1. monoclinic hafnia, Ta substitutional on Hf complexed with an In substitutional on Hf, lowest-energy structure taken separately for each charge: HSE06 (remark: not checked against measurements) lowest eigenvalue of the elastic dipole tensor in charge state 0 (positive for lattice expansion) -2.4 eV, median of the three elastic dipole tensor eigenvalues for the defect with charge 0 (positive when the crystal tends to expand) -1.9 eV, P1 in the 0 charge state (elastic dipole principal values ordered P1 ≥ P2 ≥ P3, positive for dilatation of the crystal) 0.7 eV
2. Q³ α-cristobalite SiO2(101) surface (4.9 SiOH nm⁻²), band of the bend of OH bonded to Si (mixed with the Si-O stretch of OH bonded to Si; motion of the slab's own bonds; 2 modes per cell) at the reacting site before the step O-H* + HfBr4 → O-HfBr3* + HBr, cell covering 1.6 square nanometres: PBEsol (remark: not checked against measurements; rough, from few k-points) in-plane IR intensity per cell (x + y) 210 km/mol